DFT results

formula	space group	case	method	result
MgV2S4	Fd-3m	spins parallel	LDA	calculated bandgap 0.00 eV
orthorhombic SrInSn4	#71	-	MACE-MPA-0 (machine-learned potential)	mean atomic volume 29.7 Å3/atom
tetragonal ordered Ba0.25Sr0.5Ca0.25MgCoGa2	#139	-	GGA-PBEsol	formation energy from the elements -0.29 eV atom⁻¹
orthorhombic Ba3Fe2CuO8	#47	same cell size and shape as Sr3Fe2CuO8	HSE	maximum local spin moment 3.726 Bohr magnetons